First-principles data

We ran HSE06 on BaSr₂Au₃In₉ (Fmm2, no. 42) and found that its near-Fermi-level density of states (DOS, window half-width ≈ 0.4 eV) is 0.352 states/eV per atom.